DFT (r2SCAN) run on Ag6SnBi (Pmm2) finished: Ag 4d projected DOS at the Fermi level (states/eV per Ag atom) = 0.044, Sn 5s projected DOS at the Fermi level (states/eV per Sn atom) = 0.055, Sn 5p projected DOS at the Fermi level (states/eV per Sn atom) = 0.54, Bi 6s projected DOS at the Fermi level (states/eV per Bi atom) = 0.022, Bi 6p projected DOS at the Fermi level (states/eV per Bi atom) = 0.56
DFT (r2SCAN) run on Sc2IrGa3 (P63/mmc) (remark: metallic, and in good metals electrons carry most of the heat) finished: K/μ = 1.47, longitudinal elastic wave velocity (vl) = 5.57 km/s, vt = 3.33 km/s, mean sound velocity vm = 3.68 km/s, Debye temperature θD = 430 K, minimum phonon thermal conductivity = 1.0 W m-1 K-1